Calculated properties

crystal & space group & case & theory & result \\
\hline
Ag-Cu compound AgCu & P3m1, #156 & (11$\bar{2}$0) facet, 4.1 Å thin film & DFT (PBEsol) & surface energy 1.34 J/m2 \\
titanium tantalum carbide (TiTaC) & Imma, #74 & - & DFT (PBEsol) & density of states within about 0.4 eV of the Fermi level 0.626 states/eV per atom \\
barium copper oxide (Ba$_2$CuO$_3$) & Immm, #71 & (010) facet, 6.2 Å thin film & DFT (PBEsol) & surface energy 0.88 J/m2 \\
hexagonal CdH$_2$O$_2$ & - & nanosheet, N = 4 layers & DFT-LDA & mean electron effective mass 0.29 m_e \\